Calculated properties

r2SCAN run on Ni₃CdO₇ in R-3 finished: formation energy = -0.96 eV/atom
r2SCAN+D3(BJ) run on monoclinic tantalum(IV) telluride in C2/m, Sb_Te defect (site 3 of 3), 1 out of 18 finished: substitution energy = 0.98 eV
MACE-MPA-0 (machine-learned potential) run on Co₂PtNi₉ in P-3m1 finished: formation energy = -0.01 eV/atom
TASK run on NaCaP in F-43m, (110) surface, 19.0 Å thick film finished: theoretical smallest direct gap = 2.718 eV
HSE06 run on Ti₃Pt in Pm-3n, Mg_Pt defect, 1 out of 8 finished: density of states within about 0.4 eV of the Fermi level = 0.818 states/eV per atom
PBEsol run on Nb₂Co in I4/mcm, (101) surface, 3.8 Å thick film finished: surface energy = 2.79 J/m2
r2SCAN+rVV10 run on K₂FeGeTe₄ in I-42m, Ag_Fe defect, 1 out of 4 finished: net spin moment of the cell = 13 μB, largest spin moment on one atom = 3.612 μB
HISS run on KFeCr₂O₈ in C2/m (remark: not the ground state) finished: theoretical widest gap near the Fermi level = 3.542 eV, theoretical gap between filled and empty levels = 3.542 eV, largest spin moment on one atom = 4.228 μB
vdW-DF-cx run on YInSn in P3m1, (11-20) surface, 9.1 Å thick film (remark: doubtful: it includes the strain energy of another functional's geometry) finished: surface energy = 0.72 J/m2
PBEsol+D3(BJ) run on RbKSr₂I₆ in R3, V_Sr⁰ defect (site 2 of 2), periodic cell with 30 atoms finished: net spin moment of the cell = 2 μB, largest spin moment on one atom = 0.449 μB
r2SCAN run on TiNbMo₅ in Fmm2, (100) surface, 7.9 Å thick film finished: mean distance to the nearest neighbour = 2.571 Å, distance between the film's outermost nuclei = 6.314 Å, shortest distance between two atoms = 2.444 Å
r2SCAN+SOC run on Sc₅RuAu₄ in P4/mmm, (101) surface, 12.9 Å thick film (remark: doubtful: it includes the strain energy of another functional's geometry) finished: surface energy = 1.69 J/m2
PBEsol run on Ca₂Cu₃ZnGe₄ in P-4m2, Bᵢ⁰ defect, periodic cell with 30 atoms finished: density of states within about 0.4 eV of the Fermi level = 0.331 states/eV per atom
PBEsol run on RbPbTlBr6 in P312 finished: bulk modulus = 10 GPa
LAK run on CoIn₄ in Pm-3m finished: volume = 26.4 Å³/atom
optB88-vdW run on PdAu₆In₂ in C2/m finished: density of states within about 0.2 eV of the Fermi level = 0.290 states/eV per atom
r2SCAN run on MgAg₈In₂ in C2/m, (100) surface, 21.5 Å thick film finished: density of states within about 0.2 eV of the Fermi level = 0.286 states/eV per atom
HISS run on Sr₂Zn₃Ga₄Si in P-4m2, V_Zn⁰ defect (5-fold site), periodic cell with 30 atoms finished: density of states within about 0.4 eV of the Fermi level = 0.290 states/eV per atom
PBEsol run on Bi₂SbAu₃F₁₈ in Immm finished: density of states within about 0.4 eV of the Fermi level = 0.233 states/eV per atom
HSE06 run on In₂Al₄As₃Sb₃ in Cm, Ga_Al defect (site 1 of 4), 12.5% Ga substitution finished: theoretical widest gap near the Fermi level = 0.957 eV, theoretical gap between filled and empty levels = 0.957 eV
vdW-DF-cx run on MgSc₂In in Pmmm, (110) surface, 5.2 Å thick film finished: density of states within about 0.2 eV of the Fermi level = 1.584 states/eV per atom
HSE06 run on PtNi₇Ge₅Si₃ in Pm, Cu_Ni defect (site 2 of 7), 1 out of 14 (remark: doubtful: it includes the strain energy of another functional's geometry) finished: substitution energy = 1.24 eV
r2SCAN run on KLiCdO₂ in C2/m finished: volume = 15.3 Å³/atom
r2SCAN run on Ti₅NbCN₅ in P3m1, C_N⁰ defect (site 1 of 5), periodic cell with 48 atoms (remark: doubtful: the k-mesh, or the interpolation on it, may be too coarse) finished: density of states within about 0.4 eV of the Fermi level = 0.357 states/eV per atom
PBEsol run on Y3CoTe in P21/m, (110) surface, 3.5 Å film finished: mean distance to the nearest neighbour = 2.561 Å, distance between the film's outermost nuclei = 2.058 Å, shortest distance between two atoms = 2.180 Å
r2SCAN run on CdO (cadmium monoxide) in I4/m, (100) surface, 9.0 Å thick film finished: electron affinity = 4.58 eV
PBEsol run on BaIn₂O₄ in Fd-3m, Oᵢ⁰ defect, vs. pure elements, 28 atoms/cell finished: formation energy = 0.41 eV
PBEsol run on Zr2Ir2Al3Ga in Cm finished: density of states within about 0.4 eV of the Fermi level = 0.514 states/eV per atom, energy of mixing from ZrIrGa2 and ZrIrAl2 in the Cmcm structure = -1.562 meV/atom
PBEsol run on cotunnite HfO2 in Pnma, Pd substituting for Hf, 1 in 8 (remark: doubtful) finished: theoretical widest gap near the Fermi level = 1.854 eV; vs expt.: undoped HfO2 (phase not stated): band gap = 6.0 eV
r2SCAN run on NbOBr₂ (niobium oxydibromide) in P-1, free-standing 2D crystal, thickness of 2 layers finished: ionization energy = 5.96 eV
HISS run on Ca₆Pt₅Au in Immm, (001) surface, 7.3 Å thick film (remark: doubtful) finished: work function = 3.11 eV
HSE06 run on CsRbHCl in R3m, (11-20) surface, 4.5 Å thick film finished: surface energy = 0.16 J/m2